Calculated properties

Formula; Case; Theory; Surface energy [J/m²]
CuPt-ordered In₂AsSb(112̄0) slab; 4.5 Å thick film; DFT (PBEsol); 0.39